* gas-phase dissociation SiCl(NMe2)3 → SiCl(NMe2)2 + NMe2: r²SCAN-D4//ωB97X-D3(BJ) (remark: not checked against measurements) bond cleavage energy at 0 K 3.80 eV
* a free-standing (110) film of 8 cation layers cut from polar orthorhombic (Pca21) Hf0.5Zr0.5O2, polar axis c, Hf and Zr in alternate planes, in-plane lattice relaxed, with areas as cut, bare: r²SCAN+rVV10 (remark: not checked against measurements; the k-mesh can miss a band edge) electron affinity (EA) based on the bulk conduction band edge, averaged over the top and bottom surfaces 1.65 eV
* α-quartz SiO2 [P3221], vacancy of O next to interstitial H, charge 0, spin 1/2, about C1 symmetry, nucleus: O with 2 Si at 1.62 to 1.63 Å, 1.63 Å from the atom with the most spin: DD-PBE0 on HSE06 geometries (remark: this charge is never the stable one) ¹⁷O isotropic hyperfine coupling constant -54.6 MHz, ¹⁷O anisotropic hfi parameter (A∥ − a)/2 -11.3 MHz, ¹⁷O NQCC -4.86 MHz, local spin population from Voronoi analysis 0.067 electrons
* adsorbed ZrCl$_{4}$ on the hydroxylated ($\bar{1}$11) surface of monoclinic HfO$_{2}$, with 2.3 terminal and 2.3 bridging OH groups per nm², coverage 0.76 per nm², reacted: split into ZrCl3 (on Hf and O) and Cl (on Hf), 1 Zr-Cl bond opened: rev-vdW-DF2//r²SCAN+rVV10 (remark: not checked against measurements; other products may be lower) adsorption energy with surface reaction, referenced to the gas-phase molecule (exothermic negative) -2.57 eV